Computed values

At the GFN1-xTB (tight binding) level, rhombohedral ordered Ge<sub>0.75</sub>Si<sub>0.25</sub> [R3m, rhombohedral] (shear strain of +3.6% between the [0001] and [11-20] directions) (remark: without LO-TO splitting) shows a top optical phonon of 327 cm-1. According to PET-OMat-S (machine-learned potential), orthorhombic CoFe<sub>2</sub>Pd [Pmmm, orthorhombic] (remark: without LO-TO splitting) has a top optical phonon of 232 cm-1. At the PET-OMat-S (machine-learned potential) level, vacancy-ordered double perovskite Cs<sub>2</sub>I<sub>6</sub>Sn (uniaxially strained by -1% along [111]) (remark: without LO-TO splitting) shows a top optical phonon of 149 cm-1. According to SevenNet-l3i5 (machine-learned potential), tetragonal AuNaO [P4/mmm, tetragonal] (remark: without LO-TO splitting) has a top optical phonon of 467 cm-1.